{"formula": "Co4In3Sn", "sg": "R-3m", "xc": "r2SCAN", "formation energy [eV atom⁻¹]": 0.18}
{"formula": "MgSn(BO3)2", "sg": "R-3", "xc": "r2SCAN", "energy of the self-trapped electron level below the conduction band edge [eV]": 2.19, "electron self-trapping energy [eV]": 0.64, "depth of the self-trapped electron level on Sn [eV]": 2.19}
{"formula": "Ga3AlO6", "sg": "R-3", "xc": "r2SCAN", "ε_∞ (r2SCAN)": 3.73}
{"formula": "NaV3O8", "sg": "P21/m", "xc": "HSE06", "total magnetic moment per atom [μB per atom]": 0.00}